Computed values

Task: estimate the LAK on r²SCAN geometries result for an O atom (neighbours Ga at 1.86 Å (which has 4 O), Ga at 1.89 Å (3 O), Zn at 2.11 Å (3 O), Zn at 2.11 Å (4 O); 3.13 Å from the defect) at an O vacancy holding one H (charge -1; as H on metal; the missing O was bonded to 3 In and 1 Ga; nearest metals Ga at 1.9 Å, In at 2.6 Å, In at 2.7 Å, In at 3.1 Å and Ga at 3.2 Å) in low-density amorphous InGaZnO4 (5.53 g/cm³) (remark: such values missed their lab check; a learned potential made the glass; metals trap two of the electrons, and in HSE06 such forms are almost never as stable as charge +1; includes a lasting rearrangement of the glass).
Answer: ¹⁷O quadrupole coupling constant (C_Q) 3.63 MHz and EFG asymmetry parameter η 0.63